Computed values

monoclinic ordered Sc0.125Al0.875N (Cm), Li_Sc center, alloy with ordered site occupancies
functional: hybrid DFT (HSE06)
0–0 transition energy for electron capture starting from charge state -1: 3.36 eV
structural relaxation energy after a defect of charge -1 captures an electron: 0.76 eV
mean phonon energy E_ph for capture of an electron by the -1 charge state: 75 meV
lower limit on the Huang–Rhys factor for electron capture by a center of charge -1: 10.2
classical energy barrier to non-radiative electron capture by the defect in charge state -1: 2.20 eV
vertical emission energy for radiative electron capture by the -1 state: 2.59 eV

cubic ordered Ga0.25Al0.75P (P-43m), Ba_Al center, alloy with ordered site occupancies
functional: hybrid DFT (HSE06)
remark: a lower state may be missing; not checked against measurements
0–0 transition energy for electron capture starting from charge state 0: 1.25 eV
structural relaxation energy after a defect of charge 0 captures an electron: 0.21 eV
mean phonon energy E_ph for capture of an electron by the 0 charge state: 36 meV
classical energy barrier to non-radiative electron capture by the defect in charge state 0: 1.29 eV
vertical emission energy for radiative electron capture by the 0 state: 1.04 eV
300 K emission peak width (FWHM) for capture of a CBM electron by the 0 charge state: 0.26 eV

cubic ordered AlSb0.75As0.25 (P-43m), Na_Al center, alloy with ordered site occupancies
functional: hybrid DFT (HSE06)
0–0 transition energy for electron capture starting from charge state -1: 0.77 eV
structural relaxation energy after a defect of charge -1 captures an electron: 0.25 eV
mean phonon energy E_ph for capture of an electron by the -1 charge state: 24 meV
lower limit on the Huang–Rhys factor for electron capture by a center of charge -1: 10.6
classical energy barrier to non-radiative electron capture by the defect in charge state -1: 0.27 eV
vertical emission energy for radiative electron capture by the -1 state: 0.52 eV

zircon-type hafnium orthosilicate, Rh_Si center
functional: hybrid DFT (HSE06)
0–0 transition energy for electron capture starting from charge state 0: 3.98 eV
structural relaxation energy after a defect of charge 0 captures an electron: 0.91 eV
mean phonon energy E_ph for capture of an electron by the 0 charge state: 77 meV
classical energy barrier to non-radiative electron capture by the defect in charge state 0: 2.62 eV
vertical emission energy for radiative electron capture by the 0 state: 3.08 eV
300 K emission peak width (FWHM) for capture of a CBM electron by the 0 charge state: 0.65 eV